DFT results

1. AuMoHf₂ in P4/mmm: DFT-r2SCAN hafnium electric field gradient (Vzz) 8.08 ×10²¹ V/m², magnitude of the Hf quadrupole coupling constant 658 MHz, Hf NQR frequency ν_NQR (highest line) 141 MHz